DFT results

formula, system, method, remark, result
bare Ru(0001), "reaction HfCl4 → HfCl3* + Cl* at a full inhibitor layer of diethyl disulfide (bound by Et2S2 → 2 C2H5S*; 2.5 per nm²), less one molecule per cell,, 1.57 nm² cell", optB88-vdW//r2SCAN+rVV10, "not checked against measurements; the inhibitors move aside, over an unknown barrier", energy of the adsorbed products relative to the separated reactants -2.68 eV
surface step CH₃C* ⟶ CH₃* + C* on the silicon-terminated (112) facet of tetragonal MoSi₂, -, rev-vdW-DF2, not checked against measurements; the surface itself rearranges, ΔE of reaction with adsorbates at infinite separation 0.51 eV
the reaction Ti(N(CH3)2)2Cl2* → Ti(N(CH3)2)Cl2* + N(CH3)2* on Si-terminated C54-TiSi2(111), -, rev-vdW-DF2, this method puts whole depositions too far uphill, ΔE of reaction with adsorbates at infinite separation -0.03 eV
the reaction CH3CHCH2* → CH3CHCH* + H* on Al/Ni-terminated NiAl(110), -, rev-vdW-DF2, not checked against measurements, ΔE of reaction with adsorbates at infinite separation 0.09 eV
reaction Ni(tmeda)Cl2* + Si(CH3)3* → Ni(tmeda)Cl* + SiCl(CH3)3* on Ni(111), tmeda: tetramethylethylenediamine, rev-vdW-DF2, this method puts whole depositions too far uphill, ΔE of reaction with adsorbates at infinite separation -0.38 eV
elementary step SiH₃CH₃* → CH₃* + SiH₃* on the Ru/Si-terminated (110) surface of RuSi in the CsCl structure type, -, optB88-vdW//rev-vdW-DF2, not checked against measurements, ΔE of reaction with adsorbates at infinite separation 0.63 eV
a-SiO₂ slab with 4.1 surface OH per nm², "reaction O-H* + Ru(tmm)(CO)3 → O-Ru(CO)3(tmm·H)* (Ru(tmm)(CO)3 = tricarbonyl(trimethylenemethane)ruthenium) at a full inhibitor layer of trimethoxy(propyl)silane (bound by Si(nPr)(OMe)3 + H* → SiC5H13O2* + CH4O; 2.8 per nm²), less one molecule per cell,, 1.45 nm² cell", rev-vdW-DF2//r2SCAN+rVV10, not checked against measurements; one patch of a glass that a learned potential made; the slab has a lower form, energy of the adsorbed products relative to the separated reactants -0.14 eV
dimerized Si(100)-(2×1) slab bearing one OH per dimer along one side of the row and one H per dimer along the other, "reaction OH* + aniline → NHPh* + H2O, 1.18 nm² cell", r2SCAN+rVV10, not checked against measurements, energy of the adsorbed products relative to the separated reactants -0.31 eV; reaction energy from the separated reactants to the separated products 0.31 eV; by-product desorption energy 0.62 eV
elementary step CH₂NH₂* + * → CH₂* + NH₂* on Ir(111), -, optB88-vdW//rev-vdW-DF2, not checked against measurements, ΔE of reaction with adsorbates at infinite separation 0.34 eV
CH₃CC(a) → CH₂CC(a) + H(a) on the Mo(110) facet, -, r2SCAN+rVV10//rev-vdW-DF2, not checked against measurements, ΔE of reaction with adsorbates at infinite separation 0.13 eV
"hydroxylated monoclinic HfO2(001), with 7.6 bridging OH per nm²", "reaction O-H* + O-HfCl3* → (O)2HfCl2* + HCl (later ligand exchange; following O-H* + HfCl4 → O-HfCl3* + HCl; the grafted Hf is bonded to two O and one OH of the surface; one surface proton has also moved), 1.06 nm² cell", RPBE//r2SCAN+rVV10, not checked against measurements, reaction energy to the separated products at the best site found 0.94 eV
a-Si₃N₄ with an areal density of 4.3 per nm² for NH₂ and 4.3 per nm² for NH, "reaction [CHO2]* + HfCl4 → Cl* + [CHO2]HfCl3 at a full inhibitor layer of HCOOH (bound by HCOOH + NH2* → CHO2* + NH3; 4.3 per nm²), less one molecule per cell,, 1.16 nm² cell", optB88-vdW//r2SCAN+rVV10, not checked against measurements; its edge-sharing tetrahedra may be unusually reactive; one patch of a glass that a learned potential made; the slab has a lower form, energy of the adsorbed products relative to the separated reactants -0.82 eV; reaction energy from the separated reactants to the separated products 0.33 eV
clean Cu(111), "reaction C6H6N* + H2 → aniline + H* at a full inhibitor layer of aniline (bound by aniline → C6H6N* + ½ H2; 5.4 per nm²), 1.48 nm² cell", rev-vdW-DF2//r2SCAN+rVV10, r2SCAN+rVV10 missed its lab check on layers' densities and losses, energy of the adsorbed products relative to the separated reactants -0.44 eV; reaction energy from the separated reactants to the separated products 0.24 eV; net reaction energy with reactants and products at infinite separation and the surface annealed -0.05 eV; by-product desorption energy 0.69 eV
the reaction CCCC* → 2 C2* on Si-terminated IrSi(011) (axes b < a < c), -, optB88-vdW//rev-vdW-DF2, not checked against measurements, ΔE of reaction with adsorbates at infinite separation 0.44 eV
non-crystalline Si₂N₂O, "reaction Si-O + H2O → Si-OH + H-O of one molecule with one Si-O bond, lowest found in a search over such bonds", r2SCAN+rVV10, this method missed its lab check on reaction energies; a learned potential made the glass, "net reaction energy E_rxn (reference: molecule in vacuum and empty glass matrix, negative values favorable) -0.92 eV"
conversion of adsorbed CH₃OH and adsorbed fluorine into adsorbed CH₃O and adsorbed HF on Rh(111), -, r2SCAN+rVV10//rev-vdW-DF2, not checked against measurements; the slab's lower magnetic state isn't used, ΔE of reaction with adsorbates at infinite separation 0.17 eV
"Si0.5Ge0.5(100)-(2×1), with one F on each dimer atom", "etch step (*Ge)SiF3 + F(g) → *Ge• + SiF4(g) (F• breaking the last Si-Ge back bond, from the Si side; once the site has reacted with 2 F2), at a site where one Si atom starts bonded to F at 1.56, F at 1.59, F at 1.59, Ge at 2.36 Å, 1.22 nm² cell", r2SCAN+rVV10, not checked against measurements; one random arrangement of the alloy, reaction energy from the separated reactants to the separated products -4.28 eV
CH₃Cl* → CH₃* + Cl* on N/Ti-terminated TiN(100), -, RPBE//rev-vdW-DF2, not checked against measurements, ΔE of reaction with adsorbates at infinite separation -1.55 eV
reaction Ti(C6H6)2* → Ti(cyclo[CCHCHCHCHCH])(C6H6)* + H* on Si-terminated TiSi(210) (axes b < c < a), -, RPBE//rev-vdW-DF2, this method puts whole depositions too far uphill, ΔE of reaction with adsorbates at infinite separation 0.49 eV
bare W(110), "reaction Si(OH)(OtBu)3 → Si(OtBu)3* + OH* (Si(OH)(OtBu)3 = tris(tert-butoxy)(hydroxy)silane), 1.13 nm² cell", RPBE//r2SCAN+rVV10, not checked against measurements, energy of the adsorbed products relative to the separated reactants 0.95 eV
Ta((CH₃)₃CNH₂)(NH)* → Ta(NH)* + (CH₃)₃CNH₂* on the N-terminated ε-TaN(101̄1) surface, -, rev-vdW-DF2, this method puts whole depositions too far uphill, ΔE of reaction with adsorbates at infinite separation -0.22 eV
CH₃NCH* → CH₃NC* + H* on Co/Si-terminated CoSi(100), -, r2SCAN+rVV10//rev-vdW-DF2, not checked against measurements; the slab's lower magnetic state isn't used, ΔE of reaction with adsorbates at infinite separation 0.30 eV
AlN(0001) surface terminated by NH₂ on three quarters of the top Al and by NH₃ on the remaining quarter, "reaction N-H* + MoO2Br2 → N-MoO2Br* + HBr, 1.00 nm² cell", HSE06-D3(BJ)//r2SCAN+rVV10, not checked against measurements; the polar slab has an unscreened field, reaction energy from the separated reactants to the separated products 0.07 eV
the reaction Ir(CH3)(CO)3* → Ir(CO)3* + CH3* on Al/Ir-terminated IrAl(110), -, optB88-vdW//rev-vdW-DF2, this method puts whole depositions too far uphill, ΔE of reaction with adsorbates at infinite separation -0.16 eV
CH₃N(CH₂)CH₂CN(CH)CH₃* → CH₃N(CH)CH₂CN(CH)CH₃* + H* on Al/Co-terminated CoAl(110), -, RPBE//rev-vdW-DF2, not checked against measurements, ΔE of reaction with adsorbates at infinite separation 0.02 eV
CH₃CCH₂* → CH₂CCH₂* + H* on Ni/Si-terminated NiSi(111), -, optB88-vdW//rev-vdW-DF2, not checked against measurements, ΔE of reaction with adsorbates at infinite separation 0.26 eV